Simulation summary

With PBE, we obtain for Fe3Co2Ni (P4/mmm) a lattice constant a of 2.871 Å, a lattice constant c of 8.372 Å, a density of 8.281 g/cm³, a mean distance to the nearest neighbour of 2.457 Å and a mean distance from Ni to its 14 nearest neighbours of 2.627 Å. Calculations on Ge on the Sn site in ordered Sn0.2Si0.8C (P3m1) (1 in 4) with r²SCAN yield a lattice constant a of 3.159 Å, a lattice constant c of 12.98 Å, a mean distance from the doped site to its 4 nearest neighbours of 1.950 Å and a change in volume per atom of -1.751 %. With PBE+D3(BJ), we obtain for MoTaS4 (P-6m2) a lattice constant a of 3.228 Å and a lattice constant c of 11.99 Å. Calculations on PtPdGeSi (Pmn21) with PBE yield a lattice constant a of 3.610 Å, a lattice constant b of 5.742 Å, a lattice constant c of 6.155 Å, a density of 10.47 g/cm³, a mean distance to the nearest neighbour of 2.492 Å and a shortest distance between two atoms of 2.440 Å.